{"compound": "pristine Cu(111) compared to a-SiO2 with a surface OH density of 4.1 per nm²", "system": "initial uptake of HfI4 after the inhibitor acetylacetone (enol) (100 Pa; a layer with a one-molecule gap in each cell wherever it stays), precursor partial pressure 10 Pa", "method": "transition-state theory on optB88-vdW//r²SCAN+rVV10 (no better than guessing on published processes)", "remark": "r2SCAN+rVV10 missed its lab check on sticking probabilities; first steps on ideal surfaces, not a film's selectivity; one patch of a glass that a learned potential made; the reference surface relaxed to a lower form; the slab has a lower form; this approach missed its lab check on selectivity; uptake on Cu(111) may be too high", "log10 of the uptake rate on Cu(111) over that on SiO2 (150 °C)": 0.0, "log10 of the uptake rate on Cu(111) over that on SiO2 (250 °C)": 0.0, "log10 of the uptake rate on Cu(111) over that on SiO2 (350 °C)": -0.8}